Computed values

formula & space group & theory & net moment [μB/atom] \\
\hline
K$_{3}$Sc(PO$_{4}$)$_{2}$ & P-3m1, trigonal & r2SCAN+rVV10 & 0.0 \\
ilmenite NaSbO$_{3}$ & R-3, rhombohedral & r2SCAN+rVV10 & 0.0 \\
Co$_{23}$B$_{6}$ & Fm-3m, cubic & DFT-r2SCAN & 1.2 \\
Zn$_{8}$Ta$_{15}$WN$_{32}$ & Cm, monoclinic & DFT-r2SCAN & 0.0 \\
Nb$_{2}$Mn$_{3}$Ir & P6$_{3}$/mmc, hexagonal & DFT-r2SCAN & 0.0 \\
MgCo$_{7}$Si$_{16}$ & Fm-3m, cubic & DFT-r2SCAN & 0.0 \\
ScIrSb & F-43m, cubic & r2SCAN+rVV10 & 0.0 \\
Zn2TiO4 & P4322 & r2SCANh & 0.0 \\